First-principles data

Within DFT-PBEsol, Pd2LaSb2 [P4/nmm] is found to have an average DOS within approximately ±0.2 eV of the Fermi level of 0.364 states/eV per atom.

The (110) surface of Ti2HgSn [Pmmm] (9.7 Å film) was studied in DFT-r2SCAN, where its average DOS within approximately ±0.2 eV of the Fermi level equals 0.910 states/eV per atom.

Within DFT-r2SCAN, the (001) face of TiLiO2 [I4_1/amd] (6.3 Å thin film) is found to have an average DOS within approximately ±0.2 eV of the Fermi level of 0.248 states/eV per atom.

Within DFT-PBEsol, the (001) face of MoTa2 [Fmmm] (13.6 Å thin film) is found to have an average DOS within approximately ±0.2 eV of the Fermi level of 0.982 states/eV per atom.

The (11-20) surface of LaAuGe [P63mc] (6.7 Å film) was studied in DFT-PBEsol, where its average DOS within approximately ±0.2 eV of the Fermi level equals 0.561 states/eV per atom.

CuMgAs [P4/nmm] was studied in rev-vdW-DF2, where its average DOS within approximately ±0.2 eV of the Fermi level equals 0.061 states/eV per atom.

Within DFT-PBEsol, the (11-20) face of ZrHf [P-6m2] (4.8 Å thin film) is found to have an average DOS within approximately ±0.2 eV of the Fermi level of 1.246 states/eV per atom.

Within DFT (LDA), CrW2HfN2 [P4mm] is found to have an average DOS within approximately ±0.2 eV of the Fermi level of 0.351 states/eV per atom, a Hill shear modulus of 169.1 GPa, a modulus of elasticity (Hill average) of 434.3 GPa, a C11 of 558.3 GPa, a C12 of 291.1 GPa and a C13 of 192.7 GPa.

Within DFT-PBE, the (010) face of Ti2CN [Pmmn] (8.5 Å thin film) is found to have an average DOS within approximately ±0.2 eV of the Fermi level of 0.215 states/eV per atom.

PtPdGeSi [Pmn2_1] was studied in rev-vdW-DF2, where its average DOS within approximately ±0.2 eV of the Fermi level equals 0.257 states/eV per atom.

The (110) face of TiZrGe2Si2 [F222] (4.3 Å thin film) was studied in r2SCAN+rVV10, where its average DOS within approximately ±0.2 eV of the Fermi level equals 0.450 states/eV per atom.

Pb4C3Ge [P3m1] was studied in DFT-r2SCAN, where its average DOS within approximately ±0.2 eV of the Fermi level equals 0.217 states/eV per atom.

A sheet of PtAsBr [P3m1] (4 layers thick) was studied in optB88-vdW (remark: doubtful), where its average DOS within approximately ±0.2 eV of the Fermi level equals 0.186 states/eV per atom.

Within rev-vdW-DF2, CoI2 [P-3m1] is found to have an average DOS within approximately ±0.2 eV of the Fermi level of 0.838 states/eV per atom, an average v_F of 2.361 10⁵ m/s, a spin polarization ratio near the Fermi energy of 97.22 % and a largest local magnetic moment (spin contribution) of 0.909 Bohr magnetons.

A (110) film of PdCo2 (parent-cubic {100} orientation, with a thickness of about 7 Å) was studied in rVV10, where its average DOS within approximately ±0.2 eV of the Fermi level equals 1.087 states/eV per atom, its spin polarization ratio near the Fermi energy equals -70.40 % and its largest local magnetic moment (spin contribution) equals 1.887 Bohr magnetons.

A sheet of NbSe2 [P6_3/mmc] (2 layers thick) was studied in DFT-r2SCAN, where its average DOS within approximately ±0.2 eV of the Fermi level equals 0.726 states/eV per atom.

Within WC, Ge3Sn [C2/m] is found to have an average DOS within approximately ±0.2 eV of the Fermi level of 0.075 states/eV per atom.

A sheet of SbGaSe2Te [C2/m] (1 layer) was studied in DFT (LDA), where its average DOS within approximately ±0.2 eV of the Fermi level equals 0.330 states/eV per atom.

CrN [P-6m2] was studied in DFT-PBEsol, where its average DOS within approximately ±0.2 eV of the Fermi level equals 0.663 states/eV per atom and its average v_F equals 3.472 10⁵ m/s.

Within DFT-PBEsol, the (11-20) face of ZnGePAs [R3m] (5.9 Å thin film) is found to have an average DOS within approximately ±0.2 eV of the Fermi level of 0.287 states/eV per atom.

Within PBE+D3(BJ), 1T-PtSe2 [P-3m1] is found to have an average DOS within approximately ±0.2 eV of the Fermi level of 0.245 states/eV per atom.

B2 MoW [Pm-3m] was studied in DFT-r2SCAN, where its average DOS within approximately ±0.2 eV of the Fermi level equals 0.479 states/eV per atom and its average v_F equals 6.603 10⁵ m/s.

Within DFT-r2SCAN, the (010) face of orthorhombic Cu2GeSe3 (11.9 Å thin film) (remark: doubtful) is found to have an average DOS within approximately ±0.2 eV of the Fermi level of 0.117 states/eV per atom.

Within DFT (LDA), δ-WN [P-6m2] is found to have an average DOS within approximately ±0.2 eV of the Fermi level of 0.498 states/eV per atom and an average v_F of 7.247 10⁵ m/s.